Computed values

RPBE ΔSCF on r2SCAN+rVV10 geometries run on adsorbate-free Co(0001), surface Co atom (bonded to 9 Co, and to S of the adsorbate; 0.1 Å above the adsorbate-free surface's top heavy atom; one of 2 alike) beside reacted MeSH (split into CH3S (on Co) and H (on Co)), coverage 1.19 per nm² (remark: its lab check passed, but had no case like this; its calibration, in a metal, may not carry over; other products may be lower; about the mean of a spin-split line) finished: Co 2p3/2 binding energy (referenced to the Fermi level, calibrated to one measured line) = 778.16 eV
RPBE ΔSCF on r2SCAN+rVV10 geometries run on bare CoSi2(111), ending in a Si-Co-Si trilayer, surface Co atom (bonded to 7 Si, and to C of the adsorbate; 0.3 Å below the adsorbate-free surface's top heavy atom) beside intact adsorbed W(CO)6, coverage 0.91 per nm² (remark: its lab check passed, but had no case like this; partly dissociated, with a bond stretched by over 18%; its calibration, in a metal, may not carry over; at best metastable, as a reacted form is lower) finished: Co 2p3/2 binding energy (referenced to the Fermi level, calibrated to one measured line) = 779.10 eV